DFT results

Within LAK on r2SCAN geometries, an O atom (bonded to 2 In and 2 Zn at 1.98 to 2.19 Å) in low-density amorphous structure of InGaZnO4 at 5.24 grams per cubic centimetre (quenched, defect-free, sample ID 5) (remark: such values missed their lab check; a learned potential made the glass) is found to have a nuclear quadrupole coupling constant C_Q of ¹⁷O of 2.34 MHz.
Within r2SCAN meta-GGA, a Zn atom (bonded to 3 O; to 4 O without the defect; 2.99 Å from the defect) at interstitial H (charge -1; as a hydroxyl; nearest metals Zn at 2.4 Å, Ga at 2.6 Å, Ga at 2.7 Å, Zn at 3.0 Å and Ga at 3.0 Å) in amorphous InGaZnO_x (In/Ga/Zn molar ratio 1/1/2) (remark: such values missed their lab check; a learned potential made the glass; metals trap two of the electrons, and in HSE06 such forms are almost never as stable as charge +1) is found to have a ⁶⁷Zn NMR quadrupolar coupling parameter C_Q of -13.1 MHz and an EFG asymmetry parameter η of 0.49.
the water-solvated [Pb(HPO4)(H2O)3] complex (distorted pyramidal, with the ion at the apex, singlet, ligand bound by 1 phosphoryl O, protonated at phosphoryl O; ligand, in any protonation state: phosphate) was studied in B3LYP-D4/C-PCM with no outer waters, where its bond length from Pb to the ligand's phosphoryl O equals 2.314 Å, its shortest Pb–Ow bond distance equals 2.535 Å and its longest Pb–OH2 bond length equals 2.650 Å.
Within ωB97M-V//ωB97X-D3(BJ), the gas-phase dissociation PMe2(iPr)⁺ → PMe2⁺ + iPr (remark: not checked against measurements) is found to have an energy change on dissociation at 0 K of 3.05 eV.
The band of the Si-P stretch of PH2 bonded to Si (mixed with the skeletal bend at Si bonded to C, P and two Si; skeletal bend at CH bonded to three Si; one mode per cell) at the reacting site after the step PH3(g) → PH2* + H* (at the two atoms of one dimer (bare Si and bare C)) on clean Si(001)-2×1 (2.4 nm² cell) was studied in r2SCAN+rVV10 (remark: not checked against measurements; this method's intensities are noisy on Si and Ge, and weak ones by twofold or more; the product may have lower forms; less sure, as it couples to atoms that were held), where its infrared band strength per cell for out-of-plane polarisation equals 6.7 km/mol.
Within HSE06 hybrid DFT, Ta on Si's site in β-Si3N4 in P63/m (charge 0, spin 1/2, about Cs symmetry, nucleus: Si with 4 N at 1.73 to 1.74 Å, 4.59 Å from the atom with the most spin) (remark: the isotropic part lacks core polarization) is found to have a weakest principal silicon-29 hyperfine coupling of -18.0 MHz, a ²⁹Si principal hyperfine coupling constant (intermediate in magnitude) of -18.1 MHz and a largest-magnitude principal component of A(²⁹Si) of -22.0 MHz.
Within PBEsol ΔSCF on r2SCAN+rVV10 geometries, a surface F atom (bonded to Al; 0.1 Å below the adsorbate-free surface's top heavy atom) beside intact adsorbed TiCl4 on am-Al2O3 with a surface F concentration of 7.2 at./nm² (adsorbate coverage of 0.90 per nm²) (remark: its lab check passed, but had no case like this; one small patch, and a learned potential made the glass; the surface is metastable, as it has a lower form; partly dissociated, with a bond stretched by over 18%; a bond of the surface opens) is found to have a F 1s binding energy (referenced to the vacuum level of the adsorbate-free surface, calibrated to one measured line) of 691.50 eV.
An O atom (bonded to 3 In and 1 Zn; 2.99 Å from the defect) at an O vacancy (charge 0; the missing O was bonded to 3 In; nearest metals In at 1.7 Å, In at 1.8 Å, In at 2.8 Å, In at 3.3 Å and In at 3.7 Å) in amorphous InZnO_x (In/Zn = 2/1) was studied in r2SCAN meta-GGA (remark: such values missed their lab check; a learned potential made the glass), where its nuclear quadrupole coupling constant C_Q of ¹⁷O equals -1.59 MHz and its EFG asymmetry parameter η equals 0.28.
near-interfacial V_O in an amorphous Al2O3/InGa3Zn2O8 bilayer, both layers amorphous (2-coordinated site (all Al) in a-Al2O3, 1.9 Å away from interface 2, EF at the top of the a-InGa3Zn2O8 valence band, μ set by molecular O2) was studied in HISS (remark: one site in one model; not converged with the cell's size; not checked against measurements), where its defect formation energy in charge state 0 equals 6.05 eV.
The tin–carbon complex (Sn_Hf–C_O) in monoclinic hafnium oxide in P2_1/c, No. 14 (charge -2, on the O site with 4 Hf at 2.14 to 2.25 Å, atom: Sn with 1 C at 2.05 Å and 5 O at 2.07 to 2.34 Å, part of the defect) was studied in r2SCAN ΔSCF (remark: such values missed their lab check, which had only other elements), where its Sn 3d binding energy minus that of tin substituting for hafnium in charge state 0 equals -1.30 eV, its Sn 3d initial-state CLS vs. Sn_Hf (q = 0) equals -1.06 eV and its Sn 3d XPS shift due to final-state effects (referenced to tin substituting for hafnium in the 0 charge state) equals -0.24 eV.
Within LAK + Boltzmann transport with a constant mean free path, hafnium silicon telluride (HfSiTe) in P4/nmm, No. 129 (at the r2SCAN equilibrium geometry) (remark: the same calculation in r2SCAN missed its lab check; without dispersion, so weakly bound layers or chains may lie too far apart; so anisotropic that a polycrystal's value can lie far from the mean) is found to have an ordinary low-field Hall coefficient RH for B ∥ a at 295 K (negative for electrons) of -9.10 ×10⁻¹⁰ m³/C, a RH (ordinary, B → 0, B ∥ c, T = 295 K, negative if electron-like) of 0.512 ×10⁻¹⁰ m³/C and an orientationally averaged weak-field ordinary Hall coefficient at 295 K of -5.90 ×10⁻¹⁰ m³/C.
Within optB88-vdW//r2SCAN+rVV10, the reaction [C6H13S]* + Ru(tmm)(CO)3 → [C6H13S]Ru(tmm)(CO)2* + CO (Ru(tmm)(CO)3 = tricarbonyl(trimethylenemethane)ruthenium) at a full inhibitor layer of hexanethiol (bound by HexSH → C6H13S* + ½ H2; 5.6 per nm²), less one molecule per cell, on clean TiN(100) (A = 1.78 nm² per cell) (remark: not checked against measurements; a higher saddle may lie on the way; an unconfirmed saddle; its electronic state is in doubt; other bonds change too) is found to have an activation barrier from the adsorbed state of 3.10 eV.